Computed values

TlTaOBr2Cl2 (space group C2); r2SCAN with spin–orbit coupling; r2SCAN gap with the coupling: 2.09 eV
MoMn2GeN (space group P4/mbm); r²SCAN; bulk modulus: 148 GPa
PtCrGeO6 (space group P42nm); r²SCAN; electrons per atom (filled shells, Pt 5d): 7.5; band centre from the valence band top (filled shells, Pt 5d): -4.40 eV; electrons per atom (filled shells, Cr 3d): 4.0; band centre from the valence band top (filled shells, Cr 3d): -3.24 eV; electrons per atom (filled shells, Ge 4s): 0.6; band centre from the valence band top (filled shells, Ge 4s): -8.87 eV
ScMgAl2 (space group P4/mmm); r²SCAN; resistivity times mean free path along worst axis: 16.5 ×10⁻¹⁶ Ω m²